* single Zn adatom at a close-packed step of W(110): r2SCAN+rVV10 (remark: the slab's magnetism may be an artefact) shortest distance to an W atom at the bottom of the step 2.57 Å, Bader partial charge at the base of the step -0.07 e, size of the Hirshfeld local spin moment at the step foot 0.00 μB